Calculated properties

Li2PbCl6 in C2/m / r2SCAN+rVV10 / ρ$_{calc}$: 3.43 g cm⁻³ / cohesive energy: 2.99 eV/atom
YAuS$_2$ in No. 194 / hybrid DFT (HSE06) / calculated E$_g$^dir: 3.00 eV
HfPtPb in No. 63 / r2SCAN+rVV10 / ρ$_{calc}$: 13.64 g cm⁻³ / formation energy with respect to competing phases: 249 meV atom⁻¹ / cohesive energy: 5.86 eV/atom / electronic DOS g(E$_F$): 0.54 per eV per atom
ErAl$_2$Si$_2$ in No. 164 / DFT (r2SCAN) / ρ$_{calc}$: 4.70 g cm⁻³ / formation energy with respect to competing phases: 3 meV atom⁻¹ / electronic DOS g(E$_F$): 0.29 per eV per atom
lithium zinc vanadate in No. 63 / hybrid DFT (HSE06) / calculated E$_g$^dir: 4.64 eV
LiBi$_3$O$_6$ in No. 146 / r2SCAN+rVV10 / calculated E$_g$^dir: 2.50 eV
ZnTe:Li (20% CdTe, [Li] = 10^17 cm⁻³, growth temperature 750 °C, anion share 1) / VASP (PBEsol with hybrid band edges) / log10 of the hole concentration in cm⁻³: 17.17 / acceptor ionization energy: 0.0457 eV / supersaturation Δμ: -0.761 eV
BaCaPt2 in Pmmn, (001) surface / DFT (r2SCAN) / E$_{vac}$ − E$_F$: 1.89 eV
InOF in Fddd / r2SCAN+rVV10 / ρ$_{calc}$: 6.40 g cm⁻³ / formation energy with respect to competing phases: 74 meV atom⁻¹ / cohesive energy: 4.41 eV/atom [expt.: density 6.6 g/cm³]
LaAuSb(0001) slab in No. 194 / r2SCAN+rVV10 / E$_{vac}$ − E$_F$: 2.10 eV
K2NiF6 in Fm-3m, start: r²SCAN / G0W0 from r2SCAN / minimum direct band gap E$_g$ (G0W0 on r2SCAN): 5.88 eV / difference between the direct and fundamental band gaps (G0W0 from r2SCAN): 0.02 eV
SnNbS2 in P63/mmc, (0001) surface / DFT (r2SCAN) / γ$_{surf}$: 0.43 J m⁻²
Sr$_2$NbMo$_3$P$_4$(001) slab in No. 132, alternative termination / DFT (PBE) / γ$_{surf}$: 1.01 J m⁻²
Mo in Im-3m, (211) surface / DFT (PBE) / γ$_{surf}$: 2.92 J m⁻² [expt.: Mo (Im-3m): mean surface energy 1.96 J/m² (solid-vapor, at the melting point)]
Cu2HfBr6 in C2/m, (010) surface / rev-vdW-DF2 / VBM depth below vacuum: 6.21 eV
LaAuAl$_4$Ge$_2$ in No. 166 / DFT (r2SCAN) / atomic volume: 20.8 A^3/atom
Si: the Si(001) surface with 1 C and 2 O added, structure 5b05c8 / our DFT code (PBEsol) / energy relative to the starting structure: -0.35 eV
thortveitite-type cadmium pyroarsenate / DFT (r2SCAN) / ρ$_{calc}$: 5.34 g cm⁻³ / formation energy with respect to competing phases: 7 meV atom⁻¹ / cohesive energy: 3.94 eV/atom
ThSnI6 in P21/m / r2SCAN+rVV10 / calculated band-gap energy: 2.36 eV
GaP doped to 10^16.9 cm⁻³ with magnesium and grown at 800 °C with the anion chemical potential a fraction 0.5 of the way from the anion-poor to the anion-rich limit / HSE (33% exact exchange) defect energies in mass action (remark: an upper limit) / compensating charge density (log10 of the value in cm⁻³): 12
10^20.7 cm⁻³ Zn-doped CuInSe$_2$ from growth at 950 °C, Cu share 1 and anion share 1 / HSE with 33% exact exchange / log10 of the hole concentration in cm⁻³: 20.04 / acceptor ionization energy: 0.0386 eV / common logarithm of the solubility per cubic centimeter: 21.16 / supersaturation Δμ: -0.112 eV
HfZrO2 in P31m / DFT (r2SCAN) / ΔH$_f$: -2.85 eV/atom
BaPtCd$_2$(010) slab in No. 63 / DFT (PBE) / E$_{vac}$ − E$_F$: 2.32 eV
TiN on nitride planes Al·Al·Al·Al·Al·Al·Al·Ga·Ga on GaN at −2.4% strain, In in channel plane 2 / our DFT code (PBE) (remark: planes in order from the GaN) / 2DEG sheet density: 17.0 10¹²/cm² / average potential barrier height: 1.84 eV / minimum rumpling of a nitride plane: 0.61 angstrom / depth of the 2DEG: 3.81 angstrom / subband splitting ΔE: 1.04 eV
ZnTe:P (15% CdTe, [P] = 10^17 cm⁻³, growth temperature 1000 °C, anion share 0) / our DFT code (r2SCAN) / log10 of the hole concentration in cm⁻³: 17.75 / supersaturation Δμ: -1.46 eV
Ba$_2$InN(001) slab in No. 63 / r2SCAN+rVV10 / γ$_{surf}$: 0.48 J m⁻²
BaIn3I5 in Cmcm, interstitial H / the study of a defect (r2SCAN+rVV10, against HSE06's band edges, with one trapped carrier's self-interaction removed) / energy of formation of the defect with the Fermi energy at the gap centre, in the growth limit that favours it: 1.25 eV
GaP–GaAs alloy (32% GaAs) doped with Be to 10^19.3 cm⁻³, grown at 1000 °C, anion share 0.5 and a hydrogen partial pressure of 10^−1 bar, with a post-growth anneal at 550 °C / our DFT code (r2SCAN) / log10 of the hole concentration in cm⁻³: 19.30 / acceptor ionization energy: 0.0331 eV / supersaturation Δμ: -0.634 eV
Pb3Cu2Si2S8 in C2 / r2SCAN+rVV10 / electron DOS mass: 2.36 mₑ / lightest principal electron mass: 0.24 mₑ / largest principal value of the conduction-band effective mass tensor: 7.53 mₑ / energy of the next band above the CBM at the same k-point, relative to the CBM: 0.53 eV / hole DOS mass: 2.99 mₑ / m$_h$* along the lightest direction: 0.94 mₑ
bismuth cobaltite in No. 62 / r2SCAN+U / calculated E$_g$^dir: 1.12 eV
Rb$_2$Sn$_2$O$_3$ in No. 31 / hybrid DFT (HSE06) / calculated E$_g$^dir: 3.42 eV
AuGa in Pnma / DFT (r2SCAN) / ρ$_{calc}$: 12.48 g cm⁻³ / formation energy with respect to competing phases: -19 meV atom⁻¹ / cohesive energy: 3.35 eV/atom / electronic DOS g(E$_F$): 0.24 per eV per atom